First-principles data

According to LAK on r2SCAN geometries, an O atom (bonded to 1 In and 3 Zn; 3.02 Å from the defect) at an O vacancy holding one H (charge -1; as H on metal; the missing O was bonded to 1 Ga and 2 Zn; nearest metals Ga at 1.8 Å, Zn at 2.3 Å, Zn at 2.7 Å, In at 3.1 Å and Ga at 3.8 Å) in amorphous InGaZnO₄ with a low mass density of 4.75 g cm⁻³ (remark: such values missed their lab check; a learned potential made the glass; metals trap two of the electrons, and in HSE06 such forms are almost never as stable as charge +1) has a NQCC C_Q for ¹⁷O of -1.80 MHz.